DFT results

Calculations on CrMnSe4 (space group P2/m) with r²SCAN+rVV10 yield a density of states within about 0.2 eV of the Fermi level of 0.327 states/eV per atom, a spin polarisation near the Fermi level of 49.34 % and a largest spin moment on one atom of 3.360 μB.
Calculations on O substituting for N (next to 4 Hf and 2 Zr) in Hf3ZrN2 (space group C2/m) (1 in 12) with SOGGA yield a density of states within about 0.4 eV of the Fermi level of 0.679 states/eV per atom.
Calculations on ScHfRuCo (110) (space group P4mm) (6.7-Å-thick slab) with DFT (PBEsol) yield a theoretical band gap of 0.00 eV.
With DFT (PBEsol), we obtain for the (101) surface of Ca3W2N6 (space group I4/mmm) (7.6 Å film) an electron affinity of 3.43 eV.